Task: estimate the PBE+U result for Ca2Fe2O5 (dicalcium ferrite) (Cc, No. 9).
Answer: E_f -2.46 eV atom⁻¹
Experiment gives Ca2Fe2O5 (Pnma) a formation enthalpy of -2133.8 kJ/mol, or -2.4573 eV/atom (298 K).